Calculated properties

LaSb3Te6 (space group P2_1/m) was studied in r2SCAN+rVV10, where its mean Bader charge (La) equals 1.68 e, its mean Bader charge (Sb) equals 0.64 e and its mean Bader charge (Te) equals -0.60 e.